DFT results

crystal, space group, functional, first-stage gravimetric F₂ release capacity [%]
MgCrF7, Imma, r2SCAN+U, 9.1
Ba₂SnF₈, #12, r2SCAN, 7.0
BeMnF₆, #14, r2SCAN, 10.7